DFT results

PbSbO2I (Cmcm, No. 63) by DFT (r2SCAN) (remark: doubtful) → hole mass (harmonic mean over directions) 0.902 m_e
RbNa2Sc3S6 (rubidium sodium scandium sulfide) (Cm, No. 8) by DFT-LDA (remark: doubtful) → hole mass (harmonic mean over directions) 0.536 m_e
ordered CsGaBr1.5Cl1.5 (P1, No. 1) by DFT (PBEsol) (remark: doubtful) → hole mass (harmonic mean over directions) 1.566 m_e
MgPb2S2Se (I4/mmm, No. 139) by PBEsol+D3 → hole mass (harmonic mean over directions) 0.364 m_e
CaCdZn2S4 (calcium cadmium zinc sulfide) (Amm2, No. 38) by DFT (PBEsol) → hole mass (harmonic mean over directions) 0.445 m_e, shear modulus (Hill average) 11.64 GPa, Young's modulus (Hill average) 32.82 GPa, Poisson's ratio (Hill average) 0.410, longitudinal speed of sound in a polycrystal 4.532 km/s
Sr3Mn2O8 (strontium manganese oxide) (R-3m, No. 166) by DFT (PBEsol) → hole mass (harmonic mean over directions) 2.090 m_e, shear modulus (Hill average) 38.11 GPa, Young's modulus (Hill average) 100.2 GPa, elastic constant C11 126.6 GPa, elastic constant C12 58.05 GPa, elastic constant C13 66.28 GPa
MgCdSeTe (R3m) by MS0 → hole mass (harmonic mean over directions) 0.291 m_e
CsZn4P2As (P4/mmm, No. 123) by r2SCAN+rVV10 → hole mass (harmonic mean over directions) 0.328 m_e
ordered Sr0.5Ca0.5SnN2 (P4mm, No. 99) by DFT (PBEsol) (remark: doubtful) → hole mass (harmonic mean over directions) 0.772 m_e
BaSrPdPtH8 (Cm, No. 8) by DFT-LDA → hole mass (harmonic mean over directions) 0.602 m_e
Ca2AlTaO6 (calcium aluminum tantalum oxide) (Fm-3m, No. 225) by r2SCAN+rVV10 → hole mass (harmonic mean over directions) 1.132 m_e
YAlPAs (P3m1, No. 156) by DFT (r2SCAN) → hole mass (harmonic mean over directions) 1.464 m_e
ordered BeCdSe0.5Te1.5 (Fmm2, No. 42) by DFT (PBEsol) → hole mass (harmonic mean over directions) 0.242 m_e, shear modulus (Hill average) 23.26 GPa, Young's modulus (Hill average) 60.79 GPa, Poisson's ratio (Hill average) 0.307, longitudinal speed of sound in a polycrystal 3.862 km/s
ordered Mg0.5Cd0.5S0.25Te0.75 (Cm, No. 8) by optB88-vdW → hole mass (harmonic mean over directions) 0.314 m_e
CaLaAgSeTe2 (Cmcm, No. 63) by DFT (PBEsol) → hole mass (harmonic mean over directions) 0.495 m_e, shear modulus (Hill average) 20.57 GPa, Young's modulus (Hill average) 53.73 GPa, Poisson's ratio (Hill average) 0.306, longitudinal speed of sound in a polycrystal 3.465 km/s
YSc2InN4 (yttrium scandium indium nitride) (I4/mmm, No. 139) by rSCAN (remark: doubtful) → hole mass (harmonic mean over directions) 0.539 m_e
MgLiCuSnSe4 (I-4) by DFT (PBEsol) → hole mass (harmonic mean over directions) 0.296 m_e, shear modulus (Hill average) 16.29 GPa, Young's modulus (Hill average) 43.64 GPa, elastic constant C11 58.66 GPa, elastic constant C12 41.62 GPa, elastic constant C13 37.07 GPa
Cd2BeSeTe2 (P3m1, No. 156) by DFT (r2SCAN) → hole mass (harmonic mean over directions) 0.287 m_e
Pb2CdSe2Te (P-3m1) by rSCAN → hole mass (harmonic mean over directions) 0.552 m_e
ordered Cd0.5Zn1.5SiO4 (R-3m, No. 166) by AM05 → hole mass (harmonic mean over directions) 1.111 m_e
ordered Mg0.8Zn0.2O (I4/m, No. 87) by DFT (r2SCAN) (remark: doubtful) → hole mass (harmonic mean over directions) 2.272 m_e
TlZnF3 (Pm-3m) by TASK (remark: doubtful) → hole mass (harmonic mean over directions) 1.874 m_e
ordered In0.2Ga0.8N (R3m, No. 160) by DFT (PBEsol) → hole mass (harmonic mean over directions) 0.388 m_e, shear modulus (Hill average) 88.20 GPa, Young's modulus (Hill average) 226.1 GPa, elastic constant C11 312.1 GPa, elastic constant C12 107.6 GPa
ordered GaP0.2As0.8 (I-4, No. 82) by optB88-vdW → hole mass (harmonic mean over directions) 0.082 m_e